At the rSCAN level, RbCdBr3 (P63/mmc) shows a ΔE (vs. Pm-3m phase) of -18.76 meV per atom.

At the PBEsol level, ZrV<sub>4</sub>N<sub>5</sub> (R-3m) shows an E<sub>f</sub> of -1.3 eV atom⁻¹.

According to PBEsol, K<sub>4</sub>Ag<sub>2</sub>AsBi (Amm2) has an a-axis lattice constant of 6.137 Å, a b of 10.29 Å, a c of 8.087 Å, a ρ of 4.267 g/cm^3, a mean nearest-neighbor separation of 3.013 Å and a minimum first-shell coordination distance d<sub>min</sub> of Ag of 2.524 Å.

According to PBEsol, AgIn<sub>3</sub>Au<sub>2</sub> (R3m) has an E<sub>f</sub> of -0.2 eV atom⁻¹.